DFT results

formula; case; theory; remark; energy relative to the wurtzite phase [meV per formula unit]
layered hexagonal GaN alloyed with Gd (25% of the cation sublattice), flat layers imposed; cell and ions relaxed to zero stress, single Ga36Gd12N48 SQS cell; DFT-r2SCAN; not checked against measurements; 340.5
layered hexagonal AlN alloyed with Cr (8.33% of the cation sublattice), flat layers imposed; cell and ions relaxed to zero stress, single Al44Cr4N48 SQS cell; r²SCAN+rVV10; not checked against measurements; 146.9
sphalerite-type GaN with Mg and Zr occupying 4.17% and 4.17% of the cation sublattice, respectively; cell and ions relaxed to zero stress, single Ga44Mg2Zr2N48 SQS cell; DFT-r2SCAN; not checked against measurements; 28.8
rocksalt-structured GaN with substitutional Sc at a cation fraction of 16.7%; cell and ions relaxed to zero stress, single Ga40Sc8N48 SQS cell; DFT-r2SCAN; the same calculation in r2SCAN+rVV10 missed its lab check; 649.8